The (10-14) surface of GaF3 (space group R-3c) (ending in F over GaF, from the bulk band edges) was studied in DFT-r2SCAN, where its ionisation energy equals 12.48 eV. Within r2SCAN with HSE06 band edges, a missing O atom in barium molybdate (space group #11) (site 2e at 0.8 0.25 0.79) (remark: further charges may be stable) is found to have a 0–0 transition energy for hole capture starting from charge state +1 of 2.88 eV, a d_FC (hole capture, initial charge state +1) of 0.91 eV, a mean energy of the phonons coupled to hole capture by a centre of charge +1 of 81 meV, a lower bound on the Huang–Rhys factor S for hole capture in charge state +1 of 11.3, a classical barrier ΔE_b for non-radiative hole capture in the +1 charge state of 1.06 eV and an emission peak energy for radiative hole capture in charge state +1 of 1.97 eV. Within DFT-HSE06, the (110) surface plane of brownmillerite Sr2ScGaO5 (outermost layer a half layer of Sc, subsurface SrO, from the bulk band edges) is found to have an ionisation energy of 4.37 eV. The (001) surface plane of Ba3In2O6 (space group #139) (outermost layer O, subsurface Ba, from the bulk band edges) was studied in DFT-HSE06, where its ionisation energy equals 4.97 eV.